WMoS2Se2 (space group P3m1), tungsten-site tantalum, 1 in 4 | SCAN (remark: doubtful: it includes the strain energy of another functional's geometry) | energy of substitution -0.9 eV